First-principles data

BiNbS2 in P-6m2, no. 187 was studied in r2SCAN+rVV10, for the best-conducting or the mean polarisation, where its energy of the lowest plasmon for the best-conducting or the mean polarisation equals 19.94 eV. Y4CI5 in C2/m, no. 12 (wavelength: 633, thickness: 10) was studied in r2SCAN+rVV10, for the best-conducting or the mean polarisation, where its energy of the lowest plasmon for the best-conducting or the mean polarisation equals 0.85 eV.